Simulation summary

| formula | system | method | remark | stable charge across the gap of In0.5Ga0.5As [e] |
|---|---|---|---|---|
| As dangling bond (backed by one Al, one Ga and one In) with S in place of the As near the interface of Al2O3 on As-terminated In0.5Ga0.5As(001) | 1.1 Å beneath the top (001) surface of In0.5Ga0.5As, As-terminated, in contact with Al2O3, interface 1 | DFT-HSE06 | one site in one model; shallow levels aren't counted | 0.00 |
| an As vacancy near the interface of pseudomorphic In0.5Al0.5As on In0.5Ga0.5As(001) | 3.7 Å into the In0.5Ga0.5As from interface 1, at a site bonded to 2 Ga + 2 In | DFT-r2SCAN | one site in one model; shallow levels aren't counted | 1 |